First-principles data

compound  space group  case  functional  result
Al5 Ca1 Rh1  P4/mmm  -  DFT-HSE06  D(E) averaged from about 0.4 eV below to about 0.4 eV above E_F 0.299 states/eV per atom
Al3 Cu2 Rh1 Zr3  P31m  neutral V_Zr, 27-atom host supercell, chemical potentials taken from the elemental phases  DFT-r2SCAN  E_f 3.93 eV
L10 VRh(110) surface  -  film thickness 3.8 Å  DFT-r2SCAN  surface formation energy 2.74 J/m²
As5 In7 Sb2  Cm  neutral Fᵢ, 42-atom simulation cell  DFT-r2SCAN  largest atomic shift in the host crystal 0.286 angstrom